Calculated properties

Crystal & Case & Theory & Remark & Estimated final outward KE of ejected C following a recoil of 17.77 eV [eV] & Estimated final outward KE of ejected C following a recoil of 18.3 eV [eV] & Estimated final outward KE of ejected C following a recoil of 21.05 eV [eV] \\
\hline
bare 4H-SiC(11-20) & recoil ejection of C from the surface, PKA: C with 4 C–Si bonds to the surface, depth from topmost atom: 1.56 Å, direction: outward normal, cell: 1.07 nm², temperature: 0 K & r2SCAN molecular dynamics & not checked against measurements & 0.58 & 1.19 & 4.60 \\